DFT results

When Y2Zr in I4/mmm, tetragonal is calculated with r2SCAN, the ε1 at 633 nm is -4.1 and the Im(ε) at 633 nm is 17.